DFT results

wurtzite aluminium nitride, B incorporated on the Al sublattice paired with Sc incorporated on the Al sublattice, charge -1, spin 1/2, about C1 symmetry, nucleus: Al with 4 N at 1.82 to 1.90 Å, 3.25 Å from the atom with the most spin; HSE06 (remark: the isotropic part lacks core polarization); principal ²⁷Al hyperfine value (smallest in size): 53.2 MHz; principal ²⁷Al hyperfine value (middle in size): 53.3 MHz; principal ²⁷Al hyperfine value (largest in size): 59.3 MHz